Computed values

HPbOBr in Pnma, (100) surface, 3.6 Å film / HSE06 hybrid DFT / electron affinity (EA) 2.96 eV
HfZr2CN2 in P-3m1, (10-10) surface, 11.2 Å film / r2SCAN meta-GGA / WF 3.56 eV